AlPt3 in P4/mbm, In on the Al site (In(Al)), 1/8 substitution by vdW-DF-cx (remark: doubtful: it includes the strain energy of another functional's geometry) -> substitution energy E_sub 1.66 eV
Br2KLi in Cmcm, neutral missing Br atom (v(Br)) (4-fold site), 32-atom cell, chemical potentials of the pure elements by DFT (PBEsol) -> defect formation enthalpy ΔH_f 4.20 eV
Ag2BaBi2 in P21/m by WC -> near-Fermi-level density of states (DOS, window half-width ≈ 0.2 eV) 0.369 states/eV per atom
ScCu2Si in Cmcm by DFT (LDA) -> near-Fermi-level density of states (DOS, window half-width ≈ 0.2 eV) 0.432 states/eV per atom
Ta8Zn in I4/mmm, neutral missing Ta atom (v(Ta)) (next to 12 Ta and 2 Zn), calculated in a cell of 27 atoms by DFT (r2SCAN) -> near-Fermi-level density of states (DOS, window half-width ≈ 0.4 eV) 0.990 states/eV per atom
AuPd6Sb2 in C2/m, neutral missing Pd atom (v(Pd)) (next to 1 Au, 8 Pd and 3 Sb), calculated in a cell of 36 atoms by DFT (r2SCAN) -> average outward displacement of the defect's nearest neighbors -0.058 Å, greatest distance moved by any host atom 0.559 Å
FeNiSe4 in C2/m, freestanding sheet, 2 layers thick by HSEsol -> largest local magnetic moment (spin contribution) 2.617 μB
SSeTe2Zn4 in Pmm2, neutral Te-on-Zn antisite defect (Te(Zn)) (next to 2 Se and 2 Te), calculated in a cell of 32 atoms by hybrid DFT (HSE06) -> average outward displacement of the defect's nearest neighbors 0.264 Å, greatest distance moved by any host atom 0.570 Å
Co2Ni4PdPt5 in Imm2 by DFT (PBEsol) -> total magnetic moment per atom 0.73 μ_B/atom
AlF5Tl2 in Cmcm, In on the Tl site (In(Tl)), 1/8 substitution by mBEEF (remark: doubtful: it includes the strain energy of another functional's geometry) -> substitution energy E_sub 0.53 eV
Cu2GaInSe2Te2(100) surface in C2, film thickness 5.9 Å by DFT (PBEsol) -> electron affinity (EA) 3.92 eV
C3GeSi in Cm by DFT (r2SCAN) -> cell volume per atom 10.2 Å^3/atom